Computed values

## LiVF3 (space group R-3c)
GGA-PBE results
max. atomic moment: 2.26 μB
μ0M: 0.60 T
energetic preference for ferromagnetism over the lowest-lying alternative ordering: 2 meV per magnetic atom

## Cs3SbSe4 (space group I-43m), spin-restricted
GGA-PBE results
calculated Eg (direct): 1.73 eV

## CuAlS2 (space group Pmc21)
r2SCAN meta-GGA results
E_form: -0.96 eV atom⁻¹

## Sr2CuTeO6 (space group I4/m)
a test of r²SCAN's magnetic order (no splitting calculated) results
mean AM spin splitting at the HSE06 level: 0.000 eV

## Mn3Ni12Pt8B6 (space group Fm-3m)
the learned potential PET-OMATPES, at its own relaxed structure and not DFT's results
volume after relaxation with a machine learning potential: 11.36 Å³/atom
MLFF-predicted E_form after MLFF relaxation: -0.311 eV atom⁻¹
formation energy with respect to competing phases, with relaxations and energies from the same ML interatomic potential: 97 meV/atom

## Li2CdAs2 (space group P63mc)
HSE06 hybrid DFT results
calculated VBM–CBM gap: 0.00 eV

## cubic perovskite KCuF3
r2SCAN meta-GGA results
mass density: 4.12 g cm⁻³
E_hull (compound itself excluded from the hull): 21 meV/atom
E_coh: 3.85 eV atom⁻¹

## TiVSb (space group P-3m1)
GGA-PBE results
mass density: 7.02 g cm⁻³
E_hull (compound itself excluded from the hull): 182 meV/atom
E_coh: 4.64 eV atom⁻¹
N(EF): 0.88 per eV per atom

## A15 W3Si
GGA-PBE results
calculated VBM–CBM gap: 0.00 eV
measured: band gap = 0 eV (A15, a metal, no gap)

## Na3AlAs2 (space group Ibam)
G0W0 with the Wannier-Mott model (from r²SCAN) results
remark: with the Wannier-Mott model standing in for that equation, estimated for the indirect exciton, with the direct one at 2.17 eV
calculated optical energy gap from BSE on top of G0W0: 2.05 eV

## Pb2GeTe3 (space group P3m1)
r²SCAN+rVV10 results
E_form: -0.31 eV atom⁻¹

## Ra4Cu3TeO12 (space group C2/m)
r2SCAN meta-GGA results
mass density: 7.75 g cm⁻³
E_hull (compound itself excluded from the hull): 54 meV/atom
E_coh: 4.39 eV atom⁻¹